With r2SCAN+rVV10, we obtain for Y on the Hf sublattice paired with a missing O atom at the 180° ferroelectric domain wall on (100) in polar orthorhombic (Pca2₁) HfO$_{2}$ (tetragonal pattern inverted, polar layers in register, defect in charge state +1 at (0, 0, 0) and (-0.25, -0.25, -0.25) (non-polar parent cell), 3-fold O site, wall coverage 1 per 51 Å²) (remark: the defect changes its form as the wall passes) a d$_{min}$(Y) in the preferred domain of 2.23 Å and a Bader charge of Y in its preferred domain of 2.26 e.